First-principles data

According to DFT-r2SCAN, Fe incorporated on the C sublattice in 4H-SiC (4H, C(k) site, charge +1, 1 unpaired electron, Fe off-centre, akin to an interstitial–vacancy pair) has an on-site force constant of Fe along the softest direction of 9.8 eV/Å², an intermediate principal value of the onsite force-constant tensor Φii of the iron atom of 21.1 eV/Å² and an on-site IFC of Fe (stiffest axis) of 29.0 eV/Å². At the DFT-HSE06 level, Fe on Si's site in zinc-blende GeSi (F-43m) (ordered model, charge -2, 4 unpaired electrons) (remark: its small supercell probably lowers the symmetry) shows an on-site force constant of Fe along the softest direction of 10.0 eV/Å², an intermediate principal value of the onsite force-constant tensor Φii of the iron atom of 10.2 eV/Å² and an on-site IFC of Fe (stiffest axis) of 11.0 eV/Å².